When rhombohedral Pt2IrBa6 (R-3, no. 148) is calculated with LDA, the mean density of states in a window of roughly ±0.4 eV centred on EF is 0.616 states/eV per atom.
We ran HSE06 on a neutral B vacancy (3-fold site) in MoMn2B4 (Immm) (35-atom cell) and found that its mean density of states in a window of roughly ±0.4 eV centred on EF is 0.232 states/eV per atom, its near-EF spin polarization is 9.30 %, its net μ_spin per cell is 26.99 μB and its largest single-site spin moment (m_max) is 3.058 μB.
We ran LAK on a neutral V_Si center in orthorhombic Li2SiO3 (Cmc21, no. 36) (36-atom cell, from the pure elements) (remark: doubtful: it includes the strain energy of another functional's geometry) and found that its formation energy is 12.07 eV.
When Bi substituting for Ga in wurtzite GaP (P63mc) (12.5% Bi) is calculated with HSE06, the lattice parameter along the a axis is 3.886 Å, the c-axis length is 6.556 Å, the average distance from the dopant site to its 4 nearest neighbors is 2.694 Å and the relative change in volume per atom is 5.146 %.
When tetragonal InCo2Nb2(100) surface (P4/mbm, no. 127) (10.5 Å film) is calculated with r²SCAN, the mean NN distance is 2.503 Å, the distance between the top and bottom atomic planes of the slab is 8.878 Å and the minimum nearest-neighbour distance is 2.395 Å.
We ran r²SCAN on a Pt_Zn center (6-fold site) in cubic Zn3Hf3N (Fd-3m, no. 227) (1 in 12) and found that its lattice parameter along the a axis is 11.94 Å, its average distance from the dopant site to its 6 nearest neighbors is 2.601 Å and its relative change in volume per atom is -0.006 %.
When the (001) surface of VMoRu (P4/nmm) (9.2 Å film) is calculated with SOGGA (remark: doubtful: it includes the strain energy of another functional's geometry), the surface energy σ is 2.43 J m⁻².
When orthorhombic IrGeP (Pmn21, no. 31) is calculated with PET-OMat-S (machine-learned potential), the volume per atom is 16.3 Å³ per atom.
When Cu substituting for Zn (5-fold site) in Sr2ScPt4Zn3 (C222) (1 in 9) is calculated with HSE06 (remark: doubtful: it includes the strain energy of another functional's geometry), the ΔE_sub is 0.73 eV.
When a Nb_Ta center (site 2 of 2) in trigonal WTaC (P-3m1, no. 164) (25% Nb) is calculated with r2SCAN-L, the mean density of states in a window of roughly ±0.4 eV centred on EF is 0.362 states/eV per atom.
We ran GGA-PBEsol on triclinic Al2Tl2Li4Se5S3 (P1, no. 1) and found that its average distance between S and its 4 nearest neighbours is 2.428 Å.
We ran r²SCAN on rhombohedral CrRbSe2 (R3m, no. 160) and found that its volume per atom is 24.9 Å³ per atom.
We ran GGA-PBEsol on Mo substituting for Bi (6-fold site) in BiNbO4 (P-1) (1 in 4) and found that its ΔE_sub is 0.61 eV.
We ran r²SCAN on K3Ag3As2 (R-3m) and found that its bulk modulus B is 27 GPa.
We ran HSE03 on monoclinic Ga4BNP4(010) surface (Cm, no. 8) (5.4 Å film) and found that its calculated direct gap Eg,dir is 1.113 eV.
When trigonal Cs2Sb2Al2O7(10-11) surface (P-3m1, no. 164) (8.7 Å film) is calculated with BLYP, the CBM depth below vacuum is 2.19 eV.